We ran optB86b-vdW on r2SCAN geometries on Zn solute in B2Hf in P6/mmm, #191 (chemical-potential range limited by precipitation of the pure elements or by vacancies forming spontaneously, without other compounds as competing phases) (remark: the same calculation in r2SCAN missed its lab check; may not be converged with the cell's size; this route is in doubt) and found that its equilibrium activation energy of diffusion by Hf vacancies, from its most stable site (Hf-rich) is 12.80 eV and its equilibrium activation energy of diffusion by Hf vacancies, from its most stable site (B-rich) is 6.65 eV.